r2SCAN molecular dynamics gives the recoil ejection of HfCl from the surface of rearranged form of bare monoclinic HfO2(001), then modified (O replaced by 2 Cl: 2.8 per nm²) (kick along the outward normal to the group HfCl as a whole with ligands that it shared with its neighbours, which has 5 Hf-O, 1 Hf-Cl and 1 Cl-Hf bonds to the surface and whose Hf lies 3.62 Å below the highest atom, 1.06 nm² cell at 0 K) (remark: not checked against measurements; it passes close to another atom; a weaker kick sends it skimming sideways, and might free it in the end; the threshold for a recoil of one of its atoms alone could be quite different) a threshold recoil energy for ejection of Hf as HfClO2 of 24.2 eV. r2SCAN molecular dynamics gives the recoil ejection of AlF from the surface of OH-bearing amorphous Al2O3 in reconstructed form, with OH exchanged for F at 3.6 per nm² (AlF kicked as a unit along the outward surface normal, shared ligands included, bound by 4 Al-O and 1 F-Al bonds, Al 2.39 Å below the topmost atom, 1.11 nm² supercell, T = 0 K) (remark: not checked against measurements; a learned potential made the glass; the threshold for a recoil of one of its atoms alone could be quite different) a recoil ejection threshold of 28.1 eV and a recoil threshold in units of the frozen-atom removal energy of 2.04. r2SCAN molecular dynamics gives the recoil ejection of MoF from the surface of (100) surface of molybdenum, initially bare, with 1.3 fluorine atoms added per square nanometer (kick along the outward normal to the group MoF as a whole with ligands that it shared with its neighbours, which has 9 Mo-Mo and 1 F-Mo bonds to the surface and whose Mo lies 1.69 Å below the highest atom, 0.79 nm² cell at 0 K) (remark: this method missed its lab check on differences between elements' cohesive energies; the threshold for a recoil of one of its atoms alone could be quite different) a recoil ejection threshold of 7.72 eV and a recoil threshold in units of the frozen-atom removal energy of 1.03.